Simulation summary

Sr-åkermanite (Sr2MgSi2O7) (P-42_1m, #113); r2SCAN; Mg NQCC (absolute value): 6.64 MHz; highest nuclear quadrupole resonance frequency of magnesium: 1.99 MHz; Vzz(Si): 3.65 ×10²¹ V/m²; EFG asymmetry parameter η at the Si site: 0.69
SrCaS2 (P4/mmm); r2SCAN+rVV10; Ca NQCC (absolute value): 0.061 MHz; highest nuclear quadrupole resonance frequency of calcium: 0.013 MHz
monoclinic RbZn(SO4)Cl (P2_1/c, #14); r2SCAN; Zn NQCC (absolute value): 8.77 MHz; highest nuclear quadrupole resonance frequency of zinc: 2.62 MHz; Vzz(S): -2.85 ×10²¹ V/m²; EFG asymmetry parameter η at the S site: 0.35; S NQCC (absolute value): 4.78 MHz; highest nuclear quadrupole resonance frequency of sulfur: 2.44 MHz
trigonal LiCoRuF6 (P-31c, #163); r2SCAN+U; Co NQCC (absolute value): 101 MHz; highest nuclear quadrupole resonance frequency of cobalt: 21.7 MHz; Vzz(Ru): 19.3 ×10²¹ V/m²; EFG asymmetry parameter η at the Ru site: 0.00; Ru NQCC (absolute value): 214 MHz; highest nuclear quadrupole resonance frequency of ruthenium: 64.3 MHz
KCeGeSe4 (P21); r2SCAN+rVV10; Ge NQCC (absolute value): 9.85 MHz; highest nuclear quadrupole resonance frequency of germanium: 1.58 MHz
triclinic C14H13Cl2NO2S (P-1, #2); r2SCAN+rVV10; S NQCC (absolute value): 7.49 MHz; highest nuclear quadrupole resonance frequency of sulfur: 3.76 MHz
tetragonal Ni9CuGe2 (P4/mmm, #123); r2SCAN; Ge NQCC (absolute value): 0.808 MHz; highest nuclear quadrupole resonance frequency of germanium: 0.135 MHz
rhombohedral CoSi(BO3)2 (R-3, #148); r2SCAN+U; O NQCC (absolute value): 5.47 MHz; highest nuclear quadrupole resonance frequency of oxygen: 1.52 MHz
ScNiIr2B (P4/mmm); r2SCAN; Ni NQCC (absolute value): 15.8 MHz; highest nuclear quadrupole resonance frequency of nickel: 7.89 MHz; Vzz(B): 0.40 ×10²¹ V/m²; EFG asymmetry parameter η at the B site: 0.00; B NQCC (absolute value): 0.394 MHz; highest nuclear quadrupole resonance frequency of boron: 0.197 MHz
tetragonal MoNi9In2 (P4/mmm, #123); r2SCAN; In NQCC (absolute value): 17.8 MHz; highest nuclear quadrupole resonance frequency of indium: 2.97 MHz
rhombohedral NaRu(CO3)2 (R-3, #148); r2SCAN; O NQCC (absolute value): 7.75 MHz; highest nuclear quadrupole resonance frequency of oxygen: 2.09 MHz
monoclinic GeCl2 (C2/c, #15); r2SCAN+rVV10; Cl NQCC (absolute value): 25.5 MHz; highest nuclear quadrupole resonance frequency of chlorine: 14.3 MHz
tetragonal Co6AlGe (P4/mmm, #123); r2SCAN; Ge NQCC (absolute value): 3.29 MHz; highest nuclear quadrupole resonance frequency of germanium: 0.549 MHz
tetragonal SrPd2Sn2 (I4/mmm, #139); r2SCAN; Pd NQCC (absolute value): 29.3 MHz; highest nuclear quadrupole resonance frequency of palladium: 8.80 MHz; Vzz(Sn): 9.92 ×10²¹ V/m²; EFG asymmetry parameter η at the Sn site: 0.00
tetragonal Ac3Ta2N5S2 (I4/mmm, #139); r2SCAN; S NQCC (absolute value): 5.14 MHz; highest nuclear quadrupole resonance frequency of sulfur: 2.57 MHz
EuZnPH (P63mc); r2SCAN; H NQCC (absolute value): 0.026 MHz; highest nuclear quadrupole resonance frequency of hydrogen: 0.019 MHz